Calculated properties

| compound | symmetry | case | method | result |
|---|---|---|---|---|
| Ga1 Hf6 Sb2 (10-10) | P-62m | film 13.0 angstroms in thickness | r2SCAN+D3(BJ)-ATM | E_surf 1.93 J/m^2 |
| NbO (niobium monoxide) | Pm-3m | Co dopant on a Nb site (Co_Nb), site fraction 1/12 | PBEsol+U | mean density of states in a window of roughly ±0.4 eV centred on E_F 0.416 states/eV per atom; spin polarization P close to the Fermi level 3.35 %; net spin magnetic moment per cell 2 μB; largest atomic spin magnetic moment 2.010 μB |